| Compound | Theory | Formation energy from the elements [eV atom⁻¹] |
|---|---|---|
| NaCl-type radium selenide | r2SCAN | -2.25 |